Relaxed structures from a DFT study of the gas-phase protolysis Rh(EtCp)(cod) + HCOOH → Rh(HCOO)(cod) + EtCpH; EtCpH: 1-ethylcyclopentadiene, cod: 1,5-cyclooctadiene

They can include metastable forms and fragments. Learned potentials proposed many of the starting structures.

The reactants' complex (16 C, 23 H, 2 O and 1 Rh atoms, singlet), relaxed in ωB97X-D3(BJ):
42
pbc="F F F"
Rh -0.445 0.175 0.606
C 2.027 -2.893 0.378
H 2.192 -3.925 0.032
H 1.846 -2.259 -0.503
H 2.964 -2.543 0.838
C 0.863 -2.833 1.365
H 1.104 -3.443 2.254
H -0.038 -3.291 0.924
C 0.519 -1.443 1.834
C 1.41 -0.309 1.844
H 2.424 -0.308 1.447
C 0.738 0.782 2.444
H 1.139 1.783 2.599
C -0.584 0.336 2.793
H -1.348 0.942 3.282
C -0.693 -1.052 2.477
H -1.554 -1.693 2.664
C -2.286 1.042 0.076
H -2.903 1.099 0.98
C -1.253 2.005 -0.055
H -1.163 2.747 0.748
C -0.705 2.458 -1.398
H 0.152 3.121 -1.207
H -1.456 3.074 -1.927
C -0.249 1.274 -2.269
H 0.625 1.572 -2.868
H -1.027 0.999 -2.998
C 0.116 0.044 -1.437
H 1.162 -0.276 -1.51
C -0.824 -0.968 -1.108
H -0.42 -1.975 -0.959
C -2.294 -0.945 -1.485
H -2.788 -1.752 -0.921
H -2.427 -1.189 -2.557
C -2.958 0.392 -1.13
H -2.928 1.086 -1.984
H -4.025 0.233 -0.913
O 3.566 0.378 -0.735
C 3.415 1.566 -0.604
H 4.204 2.316 -0.815
O 2.303 2.174 -0.19
H 1.596 1.506 -0.012
